{"formula": "amorphous Nb2O5", "case": "reaction Nb-O + H2 → Nb-H + H-O of one molecule with one Nb-O bond, at one 2 Å bond picked as typical, with the attacked Nb bonded to 6 O, and the leaving O to 2 Nb at an angle of 163° to the bond, with the molecule beside it, before it reacts", "xc": "r²SCAN+rVV10", "remark": "a learned potential made the glass", "partial charge of the attacked niobium from Bader analysis [e]": 2.86, "q_Bader(leaving O) [e]": -1.14, "Bader charge on the attacking H atom of the molecule [e]": 0.00, "net atomic charge of the transferred H from Bader analysis [e]": -0.02}